## HfPo [Fm-3m, cubic], (001) slab, d_slab = 5.9 Å
GAM results
surface energy: -1.09 J/m²

## Ba3Sr3Ca [P63/m, hexagonal], (0001) slab, d_slab = 13.7 Å
r²SCAN+SOC results
remark: doubtful: it includes the strain energy of another functional's geometry
surface energy: 0.36 J/m²

## BaGa3Al [I4mm, tetragonal], (100) slab, d_slab = 11.4 Å
N12 results
remark: doubtful: it includes the strain energy of another functional's geometry
surface energy: 0.83 J/m²

## Hf4CN [I41md, tetragonal], (110) slab, d_slab = 5.3 Å
DFT (PBEsol) results
surface energy: 2.66 J/m²

## MoCoNi [P3m1, trigonal], (11-20) slab, d_slab = 3.9 Å
EAM (force field) results
surface energy: 2.06 J/m²

## ordered Ba2.5Ca0.5Mg2 [P4/mmm, tetragonal], (101) slab, d_slab = 16.7 Å
r²SCAN+SOC results
remark: doubtful: it includes the strain energy of another functional's geometry
surface energy: 0.51 J/m²

## La5Cu4Zn [P4/mmm, tetragonal], (101) slab, d_slab = 10.6 Å
r²SCAN+rVV10 results
surface energy: 1.24 J/m²

## TaWAu [P4/nmm], (100) surface, 8.2 Å film
DFT (r2SCAN) results
surface energy: 2.60 J/m²

## ScRhCuAl [F-43m], (110) surface, 10.9 Å film
SG4 results
remark: doubtful: it includes the strain energy of another functional's geometry
surface energy: 1.60 J/m²

## ordered CdS0.25Se0.75 [C2/m, monoclinic], (010) slab, d_slab = 3.9 Å
DFT (LDA) results
remark: doubtful: it includes the strain energy of another functional's geometry
surface energy: 0.57 J/m²

## Ti6CoCu5 [Cmm2, orthorhombic], (010) slab, d_slab = 12.9 Å
DFT (LDA) results
remark: doubtful: it includes the strain energy of another functional's geometry
surface energy: 1.94 J/m²

## Ge2Bi2Se5 [Cm, monoclinic], (010) slab, d_slab = 11.5 Å
optB86b-vdW results
remark: doubtful: it includes the strain energy of another functional's geometry
surface energy: 0.33 J/m²